{"compound": "Sn3SiGe8", "space_group": "P31m", "method": "MACE-MPA-0 (machine-learned potential)", "bulk elastic modulus [GPa]": 62}
{"compound": "CdS2Sn", "space_group": "No. 160", "system": "2D form, 1 monolayer", "method": "r2SCAN+D3(BJ)", "remark": "doubtful", "ionization potential [eV]": 6.46}